Calculated properties

## gas-phase dissociative ionization e⁻ + AlMe(OH)2 → AlMe(OH)⁺ + OH + 2 e⁻
PBE0-D3(BJ)//ωB97X-D3(BJ) results
remark: not checked against measurements
0 K thermochemical threshold energy: 11.97 eV

## InGaZnO4 quenched into the amorphous state at 270 K ps⁻¹, O atom (bonded to 1 In and 2 Ga at 1.86 to 2.07 Å), defect-free quenched configuration #8
HSE06 on r2SCAN geometries results
remark: such values missed their lab check; a learned potential made the glass
¹⁷O quadrupole coupling constant (C_Q): 5.88 MHz